First-principles data

crystal & space group & case & theory & remark & result \\
\hline
intermetallic ZrTa$_2$ & P6$_3$/mmc, no. 194 & (10-10) surface plane, 4.8-Å-thick slab & HSE06 & - & electron work function 3.86 eV \\
LaYS$_3$ (lanthanum yttrium sulfide) & P2$_1$/m, no. 11 & (010) surface plane, 11.9-Å-thick slab & HISS & - & calculated direct band gap 2.721 eV \\
intermetallic TiPdNiAu & - & (100)-cut slab, around 8 angstroms thick, outermost gold swapped out for silver & r2SCAN & - & total magnetic moment per atom 0.15 μB/atom \\
Pt5Sn & Cmmm & neutral Pt vacancy (site 1 of 3), 36-atom cell, Sn-rich & HSE06 & doubtful: it includes the strain energy of another functional's geometry & energy of formation -0.18 eV \\
WTaAs3 & C2/m & - & r2SCAN+SOC & doubtful: it includes the strain energy of another functional's geometry & formation energy from the elements -0.25 eV/atom \\
intermetallic Nb$_6$TaMo$_4$Ti & Immm, no. 71 & - & MACE-MPA-0 (machine-learned potential) & - & incompressibility 212 GPa \\
In3Al2PAs4 & Imm2 & Sn substituting for As (site 4 of 4), 1 in 20 & HSE06 & doubtful & total magnetization of the cell 1 μ_B \\
MgO$_2$ (magnesium oxide) & Pa-3, no. 205 & Mg-site Pd, substitution level 1/16 & PBEsol & - & substitution energy E$_{sub}$ 5.87 eV \\